Simulation summary

At the HSE06 with spin–orbit coupling level, holes in colquiriite-type GaCaLiF6 (remark: The holes are so heavy that they may hop rather than move in bands, which the calculation assumes) shows a thermopower S with 1e+18 carriers/cm³ at 600 K of 958 uV/K, a thermopower S with 1e+19 carriers/cm³ at 600 K of 760 uV/K, a thermopower S with 1e+20 carriers/cm³ at 600 K of 562 uV/K and a thermopower S with 1e+21 carriers/cm³ at 600 K of 364 uV/K.